According to GW (G₀W₀@PBE), GeSi7 (#115) has a computed energy band gap of 1.00 eV.
At the PBE level, HfTiVN3 (C2/c) shows a crystallographic density D_x of 8.691 g/cm3, an average nearest-neighbor distance ⟨d_NN⟩ of 2.113 Å, an a-axis lattice constant of 5.292 Å, a unit-cell parameter b of 9.213 Å, a c lattice constant of 5.295 Å and a lattice parameter β (conventional cell) of 109.0 °.
According to PBE, AlB3Sb4 (#187) has an average DOS within approximately ±0.2 eV of the Fermi level of 0.323 states/eV per atom.
According to GFN1-xTB (tight binding), Ga4InAs5 (R3m) has an elastic tensor component C44 of 22.19 GPa.